Computed values

r2SCAN+rVV10 gives CF2 adsorbed on GaAs(110) carrying a single OH on every top-layer Ga and a single H on every top-layer As (molecularly adsorbed at 0.74 per nm²) (remark: the surface is metastable, as it has a lower form; at best metastable, as a reacted form is lower in r2SCAN+rVV10; a bond of the surface opens) a shortest interfacial C-Ga bond, adsorbate C to substrate Ga of 2.01 Å, a shortest interfacial C-As bond, adsorbate C to substrate As of 2.00 Å and a largest change in C-F bond length on adsorption of 0.076 Å.

r2SCAN+rVV10 predicts that CF2 adsorbed on GaN(10-10), with one OH on each top Ga and one H on each top N (coverage 1.01 per nm², intact) (remark: at best metastable, as a reacted form is lower in r2SCAN+rVV10; a bond of the surface opens) has a shortest interfacial C-Ga bond, adsorbate C to substrate Ga of 1.96 Å, a shortest interfacial C-N bond, adsorbate C to substrate N of 1.42 Å and a largest change in C-F bond length on adsorption of 0.095 Å.